Computed values

At the r²SCAN+rVV10 level, Ni substituting for Cu in LaCu2Sb2Se2O4 (Fmmm) (1 in 6) shows a unit-cell parameter a of 5.434 Å, a lattice parameter b of 5.433 Å, a lattice constant c of 24.74 Å, an average bond length at the dopant site (8 nearest neighbors) of 2.554 Å and an atomic volume change ΔΩ/Ω_0 of -0.011 %.

According to r2SCAN, Hg substituting for Ga (site 2 of 3) in Ag3Ga2AlSe6 (No. 82) (1-in-4 replacement) (remark: doubtful: the moment doesn't fit the electron count, so bands are partly filled on this k-mesh) has a total magnetization of the cell of 0.562 μB and a largest local spin magnetic moment μ_spin of 0.053 μB.

At the BEEF-vdW level, a neutral Cu vacancy in AuAgCuIn3 (No. 12) (supercell of 36 atoms) shows an electronic DOS in a window of about ±0.4 eV centered on the Fermi energy of 0.346 states/eV per atom.

At the HSE06 level, Ir4Rh5 (No. 139) (remark: doubtful: it includes the strain energy of another functional's geometry) shows a formation enthalpy of 0.0 eV/atom.

At the PET-MAD-S 1.6 (machine-learned potential) level, Ga substituting for Si in Mn5Si3-type Y5Si3 (1-in-12 replacement) shows a substitution energy of 0.5 eV.

At the r2SCAN level, the (110) facet of VWFe2 (No. 123) (d_slab = 5.8 Å) (remark: doubtful) shows a computed bandgap of 0.0 eV.

At the SevenNet-0 (machine-learned potential) level, MgYbGa4 (No. 187) shows a formation enthalpy of -0.4 eV/atom.

According to r2SCAN, Hf2TiGe2 (No. 127) has a formation enthalpy of -0.7 eV/atom.

According to HSE06, Ge substituting for P in Ca4PBr5 (No. 12) (1-in-4 replacement) has a substitution energy of 2.8 eV.

According to HSE06, VCr2 (No. 139) (remark: doubtful: it includes the strain energy of another functional's geometry) has a formation enthalpy of 0.6 eV/atom.

At the PET-OMat-S (machine-learned potential) level, Ca2CdSi (No. 225) shows a volume per atom of 26 Å3/atom.

According to HSE06, a neutral Co vacancy (next to 6 Al and 2 Ti) in TiCo6Al5 (No. 65) (supercell of 36 atoms) has an electronic DOS in a window of about ±0.4 eV centered on the Fermi energy of 0.273 states/eV per atom.

At the LDA level, a neutral native Ga interstitial in CsSnGaF6 (No. 1) (supercell of 27 atoms) shows a total magnetization of the cell of 1 μB and a largest local spin magnetic moment μ_spin of 0.165 μB.

According to r²SCAN+rVV10, a neutral B vacancy (9-fold site) in W3CoB3 (Cmcm) (42-atom cell, from the pure elements) has a formation enthalpy of 1.5 eV.

According to PBEsol+DMFT, Pt substituting for Co in L21 Co2FeAl (1-in-16 replacement) has a largest persistent d-electron local moment in the paramagnet of 2.590 μB and a largest equal-time local magnetic moment of any d shell of 2.793 μB.

At the r²SCAN+SOC level, Zn substituting for Bi in Y2BiO2 (No. 139) (1-in-5 replacement) shows an electronic DOS in a window of about ±0.4 eV centered on the Fermi energy of 0.165 states/eV per atom.

At the r²SCAN+rVV10 level, MgVCo2 (No. 123) shows a computed bandgap of 0.0 eV.

According to r2SCAN, Rh substituting for Ge (site 2 of 2) in GeSe2 (Fdd2) (1 in 12) has a unit-cell parameter a of 12.48 Å, a lattice parameter b of 24.01 Å, a lattice constant c of 7.265 Å, an average bond length at the dopant site (4 nearest neighbors) of 2.431 Å and an atomic volume change ΔΩ/Ω_0 of -0.950 %.

At the r2SCAN level, BaAlSiF (No. 129) shows a volume per atom of 22 Å3/atom.

At the r²SCAN+SOC level, CaYAu2Ga4 (No. 38) shows an electronic DOS in a window of about ±0.4 eV centered on the Fermi energy of 0.253 states/eV per atom.

At the r²SCAN+rVV10 level, Cu substituting for Au in Au2In (I4/mmm) (1 in 18) shows a substitution energy of 0.4 eV.

According to MACE-MPA-0 (machine-learned potential), Fe2CoPdNi2 (No. 12) has a shear modulus (VRH average) of 65.53 GPa, a Hill Young's modulus E_H of 173.8 GPa, a VRH Poisson's ratio of 0.326, a polycrystalline longitudinal elastic wave velocity v_l of 5.326 km/s, a polycrystalline shear wave velocity of 2.707 km/s and a Debye characteristic temperature from elastic data of 392.3 K.

At the PET-OMAD-S (machine-learned potential) level, Sr substituting for Ca in CaPdCuZn (No. 160) (1-in-8 replacement) shows a substitution energy of 0.1 eV.

According to r²SCAN+D3(BJ), Pb substituting for Ge in orthorhombic CuGeO3 (1-in-8 replacement) (remark: not the ground state) has a unit-cell parameter a of 8.149 Å, a lattice parameter b of 2.975 Å, a lattice constant c of 4.894 Å, an average bond length at the dopant site (4 nearest neighbors) of 2.060 Å and an atomic volume change ΔΩ/Ω_0 of 1.088 %.